Simulation summary

- low-density amorphous InGaZnO4 (5.53 g/cm³), Ga atom (bonded to 4 O; 3.61 Å from the defect) at interstitial H (charge -1; as a hydroxyl; nearest metals Zn at 2.4 Å, Zn at 2.5 Å, Zn at 2.6 Å, In at 3.3 Å and Ga at 3.4 Å): r²SCAN (remark: such values missed their lab check; a learned potential made the glass; it may ionize in a larger cell; metals trap two of the electrons, and in HSE06 such forms are almost never as stable as charge +1; includes a lasting rearrangement of the glass) quadrupole coupling C_Q of ⁷¹Ga -9.5 MHz, field-gradient asymmetry η 0.63